With LDA, we obtain for a two-dimensional structure of LaYTe$_{6}$ in Amm2, no. 38 (1 layer) (remark: doubtful) a cleaving energy of 0.17 J m⁻².